First-principles data

Task: estimate the r²SCAN result for an O atom (bonded to 2 Ga; to 2 In and 1 Ga without the defect; 1.82 Å from the defect) at an O vacancy (charge +2; the missing O was bonded to 2 Ga and 1 Zn; nearest metals Ga at 1.7 Å, Ga at 2.3 Å, Zn at 2.5 Å, Ga at 3.4 Å and Zn at 3.7 Å) in amorphous indium gallium zinc oxide with an atomic ratio of In:Ga:Zn = 2:3:1 (remark: such values missed their lab check; a learned potential made the glass; includes a lasting rearrangement of the glass; the sign means little, as η is near 1).
Answer: ¹⁷O quadrupole coupling C_Q (eQV_zz/h) 6.10 MHz and asymmetry parameter η of the electric field gradient tensor 0.92

Task: estimate the r²SCAN result for a Zn_{Ir} center in intermetallic IrAl [Pm-3m] (remark: not checked against measurements; the ideal crystal is unstable in this method).
Answer: dissolution energy of Zn with elemental bulk Zn and Ir as reference states 2.01 eV